gas-phase silylation Ru(Me-amd)2(CO)2 + Si2H6 → Ru(Me-amd)(SiH3)(CO)2 + SiH3N(C(CH3)(NCH3))(CH3), Me-amd: N,N'-dimethylacetamidinate | transition-state theory with Eckart tunneling on ωB97M-V//ωB97X-D3(BJ) (remark: not checked against measurements) | high-pressure-limit log₁₀(reaction efficiency per collision) at 100 °C -21.7 | high-pressure-limit log₁₀(reaction efficiency per collision) at 200 °C -18.6 | high-pressure-limit log₁₀(reaction efficiency per collision) at 300 °C -16.5 | high-pressure-limit log₁₀(reaction efficiency per collision) at 400 °C -15.0